DFT results

* Nb_2 on single-layer MoTe$_{2}$, lowest-energy geometry found, no chemical reaction with the support: DFT (PBEsol) (remark: the same calculation in r2SCAN+rVV10 missed its lab check; rests on an intact structure that is metastable against reacting with the surface; the program warned about an electronic state; a cluster changed between flat and heaped in this method; the heaped form may be barely stable, or a saddle; the flat form isn't level) cohesive energy per atom of the adsorbed cluster, including its bonding to the surface, vs. free atoms (positive = bound) 3.80 eV